{"compound": "hexagonal ZrMoSe4", "space_group": "P-6m2", "method": "r2SCAN+SOC", "electronic density of states near the Fermi level (within about 0.4 eV) [states/eV per atom]": 0.188}
{"compound": "zinc-blende SiGe", "system": "(110)-oriented surface, 13.7 Å film, hydrogen-capped", "method": "HSE06@PBE", "computed band gap Eg [eV]": 1.50, "observed": "Si0.5Ge0.5 (alloy, amorphous): optical gap = 1.45 eV (film, hydrogenated a-Si,Ge:H, about 50 at.% Ge, glow discharge, Tauc plot)"}